Compound; Space group; Theory; Result
Ni2Rh3V4; #12; r2SCAN meta-GGA; "nearest-neighbour V–Rh distance 2.51 Å; nearest-neighbour V–Ni distance 2.56 Å"
CaY2Si3O10; P-1; r2SCAN meta-GGA; "nearest-neighbour Si–O distance 1.59 Å; nearest-neighbour Y–O distance 2.21 Å; nearest-neighbour Ca–O distance 2.36 Å"
Be3Mn4O12SeSi3; #218; r2SCAN+U; "nearest-neighbour Be–O distance 1.63 Å; nearest-neighbour Si–O distance 1.63 Å; nearest-neighbour Mn–O distance 2.07 Å; nearest-neighbour Mn–Se distance 2.57 Å"
Cl2FGa; #52; r2SCAN+rVV10; "nearest-neighbour Ga–F distance 1.89 Å; nearest-neighbour Ga–Cl distance 2.10 Å"